{"compound": "RuCs4O4", "system": "(010) slab, thickness ≈ 13 Å, indices referred to the ordered cell, S substituted for the outermost O", "method": "PBEsol", "E_vac − E_F [eV]": 1.79}
{"compound": "Au6PdBa2Si", "space_group": "R-3m, #166", "method": "SevenNet-l3i5 (machine-learned potential)", "volume per atom [Å3/atom]": 24.9}